Computed values

the reaction Ni(dmap)2(g) + 2 SiH3N(CH3)2(g) → NiSi2(s) + Hdmap(g) + CH3N(CH3)CH2C(CH3)O(g) + 2 HN(CH3)2(g) + 2 H2(g), Hdmap: 1-dimethylamino-2-propanol, dmap: 1-dimethylamino-2-propoxide by RPBE//rev-vdW-DF2 (remark: this method missed its lab check, putting depositions too far uphill) => electronic reaction energy -1.41 eV, reaction free energy with each gas at 1 bar (200 °C) -3.62 eV, reaction free energy with each gas at 1 bar (300 °C) -4.07 eV, reaction free energy with each gas at 1 bar (400 °C) -4.52 eV
overall reaction MoI₄(g) + 2 Si₂H₆(g) = MoSi₂(s) + 2 SiI₂(g) + 6 H₂(g) by RPBE//rev-vdW-DF2 (remark: this method missed its lab check, putting depositions too far uphill) => electronic reaction energy -0.56 eV, reaction free energy with each gas at 1 bar (200 °C) -3.44 eV, reaction free energy with each gas at 1 bar (300 °C) -3.98 eV, reaction free energy with each gas at 1 bar (400 °C) -4.52 eV
reaction Cu(hfac)(cod)(g) + 2 Al(CH3)3(g) → CuAl(s) + Al(hfac)(CH3)2(g) + 1/2 cod(g) + 1/2 cyclo[CHCHCHCHCHCHCHCH](g) + 1/2 C2H4(g) + 3 CH4(g), cod: 1,5-cyclooctadiene, hfac: hexafluoroacetylacetonate by optB88-vdW//rev-vdW-DF2 (remark: this method missed its lab check, putting depositions too far uphill) => electronic reaction energy -2.55 eV, reaction free energy with each gas at 1 bar (200 °C) -3.82 eV, reaction free energy with each gas at 1 bar (300 °C) -4.07 eV, reaction free energy with each gas at 1 bar (400 °C) -4.31 eV
reaction Ni(EtCp)2(g) + 7/4 HCHO(g) → Ni(s) + 9/4 cyclo[C(CHCH3)CHCHCHCH](g) + 7/4 H2O(g) by optB88-vdW//rev-vdW-DF2 (remark: this method missed its lab check, putting depositions too far uphill) => electronic reaction energy -0.53 eV, reaction free energy with each gas at 1 bar (200 °C) -1.45 eV, reaction free energy with each gas at 1 bar (300 °C) -1.64 eV, reaction free energy with each gas at 1 bar (400 °C) -1.82 eV